Computed values

r2SCAN+rVV10 run on beryllium cadmium lead arsenide (BeCdPb2As4) (space group No. 121), (100) slab finished: surface formation energy = 0.66 J m-2
r2SCAN+rVV10 run on orthorhombic strontium zirconate (space group No. 62) finished: highest AO figure of merit for longitudinal acoustic waves = 0.37 10⁻¹⁵ s³/kg, maximum Brillouin figure of merit n⁷p²/(ρv) = 39.0 10⁻⁹ m² s/kg, orientation-averaged dn/dp = 0.19 10⁻³ per GPa, highest photoelastic stress coefficient = 5.20 per TPa
r²SCAN run on HfO2 (space group Pca21), (111) surface finished: surface formation energy = 1.46 J m-2
r2SCAN+rVV10 run on InAsTe3 (space group No. 11) finished: calculated E_gap = 0.00 eV
r2SCAN+rVV10 run on sodium dysprosium chloride (NaDyCl4) (space group No. 2) finished: shear modulus G = 14 GPa, E = 37 GPa
r2SCANh run on magnesium mercury telluride (MgHg2Te3) (space group No. 44) finished: formation enthalpy = -0.52 eV per atom
r²SCAN run on NbCsOBr4 (space group No. 5) finished: electron effective mass m* = 4.47 m0
r²SCAN run on La3CS2 (space group No. 12) finished: crystal density = 5.62 g/cm³, signed distance to the hull of all other phases (positive above) = 9 meV/atom, energy of cohesion = 5.95 eV per atom, density of states at the Fermi energy = 0.31 per eV per atom
r2SCAN+rVV10 run on scandium tantalum germanide (ScTaGe) (space group No. 129) finished: crystal density = 8.80 g/cm³, signed distance to the hull of all other phases (positive above) = -1 meV/atom, energy of cohesion = 6.22 eV per atom, density of states at the Fermi energy = 0.44 per eV per atom
HSE run on Ag2HgGeSe2S2 (space group C2) finished: calculated smallest valence-to-conduction band separation at the same k-point = 0.90 eV, crystal density = 5.92 g/cm³, signed distance to the hull of all other phases (positive above) = 12 meV/atom
HSE run on GaAg2BTe4 (space group No. 82) finished: calculated E_gap = 1.61 eV
HSE06, on the structure from r2SCAN run on gadolinium tungstate (space group No. 60) finished: high-frequency relative permittivity = 2.59
r2SCAN+rVV10 run on BaTe2O6 (space group Cmcm) finished: V/N = 14.5 Å3/atom
r²SCAN run on dysprosium iron silicide (DyFe4Si2) (space group No. 58) finished: crystal density = 7.40 g/cm³, signed distance to the hull of all other phases (positive above) = 21 meV/atom, density of states at the Fermi energy = 0.42 per eV per atom
GGA-PBEsol run on LiY3Te4 (space group I4/mmm), (001) surface finished: surface formation energy = 0.42 J m-2
r2SCAN+rVV10 run on N2S3O (space group No. 19) finished: calculated E_gap = 1.90 eV